DFT results

Within r2SCAN+rVV10, tetragonal (P42/nmc) HfO2 with Tb on 6.25% of the cation sites and compensating vacancies on 1.56% of the O sites (stress-free, one quasi-random Hf30Tb2O63 cell) (remark: this method missed its lab check; functionals disagree widely) is found to have an εr^S (static, mean) of 63.6, a smallest eigenvalue of the static εr tensor at zero strain change of 20.4, an intermediate principal static dielectric constant at constant strain of 72.4 and a highest principal static relative permittivity at constant strain of 98.1.

polar orthorhombic (Pca21) Hf0.5Zr0.5O2 with Sc on 9.38% of the cation sites and V on 9.38% of the cation sites (fully relaxed, single Hf13Zr13Sc3V3O64 SQS) was studied in DFT-PBEsol, where its εr^S (static, mean) equals 32.3, its clamped static relative permittivity along a (long axis) equals 27.4, its κ along b (static, fixed strain) equals 36.4 and its static k value along the polar c axis at fixed strain equals 33.0.